At the r²SCAN level, Y$_{3}$Pt$_{5}$Si (#74) shows an absorptive part of the interband relative permittivity at 3 eV of 13 and an absorptive part of the interband relative permittivity at 5 eV of 8.6. According to r2SCAN+rVV10, Rb$_{2}$CeSnSe$_{4}$ (#10) has a principal EFG component V$_{zz}$ at the Sn site of 1.77 ×10²¹ V/m² and a Sn-site field-gradient asymmetry parameter of 0.17. According to r²SCAN, Pd$_{5}$GaTe (#123) has a plasma frequency ω$_{p}$ of 3.43 eV, a square root of the mean-square Fermi velocity of 3.89 ×10⁵ m/s, a ρλ of 18.6 ×10⁻¹⁶ Ω m², a smallest principal plasma frequency of 3.42 eV, a maximum plasma energy ħω_p of 3.47 eV and a figure of merit ρλ along the optimal transport axis of 17.9 ×10⁻¹⁶ Ω m². At the r2SCAN+rVV10 level, Na3PaPu3Te8 (R-3m) shows an occupation n_6d per Pa atom of 2.5, an occupation n_5f per Pa atom of 1.8, a Pa 5f-band center vs. VBM (occupied states) of -0.73 eV, an occupation n_6d per Pu atom of 2.1, an occupation n_5f per Pu atom of 5.4 and a Pu 5f-band center vs. VBM (occupied states) of -1.15 eV.